First-principles data

Formula	System	Functional	Remark	Result
reaction Ru(cod)(CO)3* → Ru(cod)(CO)2* + CO* on Ru(0001) precovered with 10.1 H per nm²	1.59 nm² cell, cod: 1,5-cyclooctadiene	rev-vdW-DF2	this method missed its lab check on clean surfaces' barriers; the search may have missed a lower arrangement of the layer	energy of the transition state relative to the gas-phase reactant -3.40 eV
H abstraction, Mo((CH$_3$)$_3$CN)2(N(CH$_3$)$_2$)2(ads) → Mo(CH$_3$C(CH$_2$)(CH$_3$)N)((CH$_3$)$_3$CN)(N(CH$_3$)$_2$)2(ads) + H(ads), on Mo(321) with 7.8 O atoms/nm² preadsorbed	1.67 nm² cell	r²SCAN+rVV10//rev-vdW-DF2	the same calculation in rev-vdW-DF2 missed its lab check on clean surfaces' barriers; the layer rearranges into a higher form than its reference, and a lower one may exist	energy of the transition state relative to the gas-phase reactant -2.42 eV; energy of the transition state less that on the clean surface, both relative to the gas 2.31 eV